Computed values

elementary step Co(CH3CH(CH2)NC(CH3)NCH(CH3)CH3)* ⟶ Co* + CH3CH(CH2)NC(CH3)NCH(CH3)CH3* on Al/Co-terminated CoAl(110) by harmonic transition-state theory on rev-vdW-DF2 (remark: this method missed its lab check on barriers; the program warned about an electronic state; the barrier may be far too high, as the path may not begin at the reactant's lowest pose; DFT didn't follow the whole path) => log₁₀ of the forward rate constant kf (s⁻¹) at 200 °C 3.8, log₁₀ of the forward rate constant kf (s⁻¹) at 300 °C 5.4, log₁₀ of the forward rate constant kf (s⁻¹) at 400 °C 6.5, log10 of the reverse rate coefficient in s⁻¹ per surface site at 300 °C, for unit coverages of the reacting species 2.2
Si(100)-(2×1) with coadsorbed OH and H (one pair per dimer, all OH along one edge of the dimer row), band of the N-C stretch of CH2 bonded to C and N (mixed with the N-C stretch of CH3 bonded to N; skeletal bend at Hf bonded to three N and O; one mode per cell) at the reacting site after the step O-H* + Hf(NEtMe)4 → O-Hf(NEtMe)3* + HNEtMe, supercell cross-section 1.2 nm² by PBEsol (remark: not checked against measurements; the product may have lower forms) => IR intensity per cell from the dynamic dipole normal to the surface 14 km/mol
gaseous VOF⁺, doublet, cation of: fluorooxovanadium by ωB97X-D3(BJ) => harm. freq. (mode 1/3, ascending) 262 1/cm, harm. freq. (mode 2/3, ascending) 826 1/cm, harm. freq. (mode 3/3, ascending) 1231 1/cm
reaction Cu(hfac)* → Cu* + hfac* on Al-terminated θ-CuAl2(001), hfac: hexafluoroacetylacetonate by rev-vdW-DF2 (remark: this method puts whole depositions too far uphill; the surface itself rearranges) => reaction energy at infinite separation of the adsorbed species -0.27 eV
Si–H bond-breaking reaction of the model silicon cluster Si(SiH3)(OH)2-H with OH⁻ in water, associative attack at 1 molar etchant, with 3 more water molecules included explicitly by LC-ωPBE-D3(BJ)/SMD//B3LYP-D4 (remark: this method missed its lab check) => Δ‡G at 25 °C (greatest increase from the reactants or any preceding local minimum) 45.5 kJ/mol, log10 of the pseudo-first-order Eyring rate constant per bond in s⁻¹ at 25 °C and 1 mol/L etchant 4.8
Cu [Fm-3m, no. 225], cleavage along a (111) plane doped with Re at Cu sites, 4.52 Re atoms/nm² (1 per 4 primitive surface cells), charge-neutral supercell, cleaved between atomic layers 2.06 Å apart by RPBE on rescaled r2SCAN geometries (remark: not checked against measurements; may be of another magnetic state) => rigid ΔW_sep per Re atom (doped minus pure crystal) 0.60 eV, σ_max of the rigid traction–separation curve (estimated at the r²SCAN peak position) 21.0 GPa, relative change in maximum cleavage stress with respect to the pristine crystal, estimated at the separation where the r²SCAN traction peaks 21.2 %
free-standing rock-salt (Fm-3m) MgO(110) slab with 10 cation layers, 2×2 surface unit cell, area 50 Å², H2O adsorbed on both sides, 7 on each by r2SCAN+rVV10 (remark: not checked against measurements) => average bond length in cation layer 1 from the surface (averaged over both surfaces) 2.064 Å, average bond length in cation layer 2 from the surface (averaged over both surfaces) 2.066 Å, average bond length in cation layer 3 from the surface (averaged over both surfaces) 2.091 Å, average bond length in cation layer 4 from the surface (averaged over both surfaces) 2.095 Å, average bond length in cation layer 5 from the surface (averaged over both surfaces) 2.093 Å
oxidation of the Si-Si bond in the silicon cluster model Si(OH)3-SiH3 by H2O2 in aqueous solution, 1 M etchant, +4 explicit H2O, multi-step oxidation by PBE0-D3(BJ)/SMD//B3LYP-D4 (remark: this method missed its lab check) => Δ‡G at 25 °C (greatest increase from the reactants or any preceding local minimum) 80.1 kJ/mol, log10 of the pseudo-first-order Eyring rate constant per bond in s⁻¹ at 25 °C and 1 mol/L etchant -1.2